First-principles data

We ran GGA-PBEsol on YCu4AlGa in I-4m2 and found that its reflectance at 589 nm is 55.33 %, its 193 nm refractive index is 1.142 and its k (193 nm) is 1.906.

We ran GGA-PBEsol on PbSn3Se2Te2 in Imm2, no. 44 and found that its reflectance at 589 nm is 70.86 %, its 589 nm refractive index is 4.034, its k (589 nm) is 5.481, its 193 nm refractive index is 1.373 and its k (193 nm) is 1.926.